{"formula": "BaSb2O(BO3)2", "sg": "Pnma", "xc": "r²SCAN", "shear modulus G [GPa]": 14, "Young's modulus (Y) [GPa]": 36}
{"formula": "RbY(SeO4)2", "sg": "P-3m1", "xc": "r²SCAN+rVV10", "shear modulus G [GPa]": 19, "Young's modulus (Y) [GPa]": 47}
{"formula": "YCu4Si2", "sg": "P42/mnm", "xc": "r²SCAN", "shear modulus G [GPa]": 56, "Young's modulus (Y) [GPa]": 147}
{"formula": "HgZn2S3", "sg": "Cc", "xc": "r²SCAN", "shear modulus G [GPa]": 27, "Young's modulus (Y) [GPa]": 72}
{"formula": "Hf7TiO16", "sg": "P-1", "xc": "r²SCAN", "shear modulus G [GPa]": 97, "Young's modulus (Y) [GPa]": 251}
{"formula": "BaB2S4", "sg": "Cc", "xc": "r²SCAN+rVV10", "shear modulus G [GPa]": 20, "Young's modulus (Y) [GPa]": 50}
{"formula": "Ca4Ag2O7", "sg": "P2_1/c", "xc": "r²SCAN+U", "shear modulus G [GPa]": 45, "Young's modulus (Y) [GPa]": 117}
{"formula": "La2NiSb", "sg": "Pnma", "xc": "r²SCAN", "shear modulus G [GPa]": 30, "Young's modulus (Y) [GPa]": 76}
{"formula": "FeTiSbO6", "sg": "P4_2nm", "xc": "r²SCAN+U", "shear modulus G [GPa]": 108, "Young's modulus (Y) [GPa]": 278}
{"formula": "V3N2", "sg": "Pmn2_1", "xc": "r²SCAN", "shear modulus G [GPa]": 169, "Young's modulus (Y) [GPa]": 405}
{"formula": "HfTi2Sb", "sg": "Cmcm", "xc": "r²SCAN", "shear modulus G [GPa]": 41, "Young's modulus (Y) [GPa]": 110}
{"formula": "MgHf3N4", "sg": "Pm-3m", "xc": "PBEsol", "shear modulus G [GPa]": 189, "Young's modulus (Y) [GPa]": 456}
{"formula": "MgCr2S4", "sg": "Fd-3m", "xc": "r²SCAN", "shear modulus G [GPa]": 36, "Young's modulus (Y) [GPa]": 95}
{"formula": "La2InTe", "sg": "R-3m", "xc": "r²SCAN", "shear modulus G [GPa]": 22, "Young's modulus (Y) [GPa]": 56}
{"formula": "Na2MgSnTe4", "sg": "C2", "xc": "r²SCAN+rVV10", "shear modulus G [GPa]": 11, "Young's modulus (Y) [GPa]": 26}
{"formula": "RuP", "sg": "Pnma", "xc": "r²SCAN", "shear modulus G [GPa]": 101, "Young's modulus (Y) [GPa]": 261}